Computed values

| crystal | space group | method | bulk modulus [GPa] |
|---|---|---|---|
| Mn6AlGe | C2/m | r2SCAN meta-GGA | 76 |
| YNb2Ga4 | I4/mmm | r2SCAN meta-GGA | 126 |
| Ba2Ta2O7 | Cmcm | r2SCAN+rVV10 | 108 |
| CaAl2C2 | P-3m1 | r2SCAN meta-GGA | 132 |